Computed values

| formula | symmetry | case | observed | theory | remark | result |
|---|---|---|---|---|---|---|
| MnFe6 | C2/m | - | - | MACE-MPA-0 (machine-learned potential) | - | softest optical mode frequency at q = 0 (negative if unstable) 106.1 cm^-1 |
| (10$\bar{1}$0) In$_{3}$Al$_{3}$P$_{3}$Sb$_{2}$As surface | P31m | 12.6 Å thick layer | - | B3LYP | - | ionization potential 5.13 eV |
| Be$_{4}$TiV | F$\bar{4}$3m | - | - | PBE | doubtful: it includes the strain energy of another functional's geometry | heat of formation -0.20 eV/atom |
| ordered Hf$_{0.75}$Zr$_{0.25}$O$_{2}$ | P2/m | neutral V$_{\mathrm{Hf}}$ defect (site 1 of 2), 24-atom host supercell, chemical potentials taken from the elemental phases | - | PBEsol | - | ΔE$_{f}$ 17.68 eV |
| (11$\bar{2}$0) Ba$_{2}$SrSi$_{6}$ surface | P$\bar{3}$m1 | 8.0 Å thick layer | - | LDA | doubtful: it includes the strain energy of another functional's geometry | surface energy σ 0.72 J/m2 |
| La$_{5}$Y$_{3}$O$_{8}$H$_{8}$ | P$\bar{4}$m2 | - | - | LDA | - | calculated band gap E$_{g}$ 2.30 eV |
| MoAlB MAB phase | Cmcm | (001) surface, 10.8 Å film | - | PBEsol | - | electronic density of states near the Fermi level (within about 0.2 eV) 0.415 states/eV per atom |
| Cs$_{2}$AgAlCl$_{6}$ | Fm$\bar{3}$m | Sn$_{\mathrm{Al}}$ defect, sublattice concentration 1/4 | - | PBEsol | - | calculated largest eigenvalue gap in the neighborhood of the Fermi level 1.930 eV; calculated HOMO-LUMO energy gap ΔE$_{HL}$ 0.000 eV |
| (110) VCo$_{2}$Sn surface | Fm$\bar{3}$m | 6.4 Å thick layer | - | RPBE | doubtful: it includes the strain energy of another functional's geometry | surface energy σ 1.43 J/m2 |
| ordered Ta$_{0.5}$Nb$_{0.5}$MoSe$_{4}$ | Pmm2 | - | - | rev-vdW-DF2 | - | heat of formation -0.75 eV/atom |
| Pd4Ni2Ge3 | Amm2 | - | - | r2SCAN | - | a-axis length 3.554 Å; unit cell dimension b 10.90 Å; lattice constant c 6.497 Å; volumetric mass density 10.04 g cm⁻³; mean nearest-neighbour (NN) spacing 2.431 Å; average bond length from Ge to its 9 closest atoms 2.533 Å |
| ordered KO$_{3}$Br$_{0.5}$Cl$_{0.5}$ | R3m | neutral V$_{\mathrm{Cl}}$ defect, supercell of 70 atoms | - | r2SCAN | - | net μ$_{spin}$ per cell 1 μ_B; maximum spin magnetic moment on a single atom 0.298 μ_B |
| (110) Mg$_{2}$CdO$_{3}$ surface | I4/mmm | 8.9 Å thick layer | - | PET-OMat-S+D3(BJ) (machine-learned potential) | - | surface energy σ 0.84 J/m2 |
| Pt$_{4}$Ni$_{2}$Si$_{3}$ | Amm2 | - | - | PBE | - | electronic density of states near the Fermi level (within about 0.4 eV) 0.240 states/eV per atom |
| ZrTi2N3 | I4/mmm | neutral N vacancy (next to 5 Ti and 1 Zr), 30-atom cell, from the pure elements | - | BLYP | doubtful: it includes the strain energy of another functional's geometry | ΔE$_{f}$ 3.23 eV |
| Mg2Cd4Te5S | Cm | - | - | r2SCAN | - | V/N 32.7 Å^3/atom |
| silicon(IV) oxide | Pna2$_{1}$ | - | SiO2 (phase not stated): band gap = 9.0 eV (300 K) | PBEsol | - | calculated largest eigenvalue gap in the neighborhood of the Fermi level 5.612 eV; calculated HOMO-LUMO energy gap ΔE$_{HL}$ 5.612 eV |
| ScTaN$_{2}$O | Cmmm | - | - | r2SCAN | doubtful | hole eff. mass (directional harmonic avg.) 0.660 m_0 |
| C11b Hf$_{2}$Cu | - | neutral Hf$_{\mathrm{Cu}}$ defect, 27-atom simulation cell, -1% equibiaxial strain parallel to (001) | - | PBEsol | - | electronic density of states near the Fermi level (within about 0.4 eV) 0.782 states/eV per atom |
| TaPO$_{5}$ | P4/nmm | - | - | MACE-MPA-0 (machine-learned potential) | - | incompressibility 121 GPa |
| (10$\bar{1}$0) manganese bismuthide surface | P6$_{3}$/mmc | 7.3 Å thick layer | - | PBEsol | - | mean nearest-neighbour (NN) spacing 2.741 Å; geometric slab thickness excluding atomic radii 6.110 Å; shortest interatomic contact 2.689 Å |
| beta-anhydrous magnesium chloride | P$\bar{3}$m1 | neutral V$_{\mathrm{Mg}}$ defect, 27-atom simulation cell, +1% equibiaxial strain parallel to (0001) | - | rVV10 | - | mean outward relaxation of the nearest neighbours around the defect 0.015 Å; max. displacement of host atoms 0.052 Å |
| tin monocarbide | P6$_{3}$mc | neutral Cu$_{\mathrm{i}}$ defect, supercell of 32 atoms | - | r2SCAN | - | max. displacement of host atoms 0.095 Å |
| (100) NiZrP$_{2}$ surface | P4/nmm | 5.4 Å thick layer | - | AM05 | doubtful: it includes the strain energy of another functional's geometry | surface energy σ 1.90 J/m2 |